hole-induced peroxide defect (self-trapped holes, net charge +2) in amorphous InGaZnO4 generated by melt quenching at 270 K/ps, charge +2, as a peroxide ion, with O bonded to In at 2.18 Å, In at 2.27 Å, and O bonded to Zn at 2.00 Å, Zn at 2.02 Å, Zn at 2.03 Å | DFT-r2SCAN (remark: a learned potential made the glass; the holes would rather be in the valence band) | d_O–O 1.492 Å | highest defect-mode frequency in the harmonic, fixed-host approximation 832 cm^-1 | average Bader charge of those O atoms -0.69 e